Calculated properties

hexagonal Mg2Zn (No. 187) by PBE → volume 20.0 Å³/atom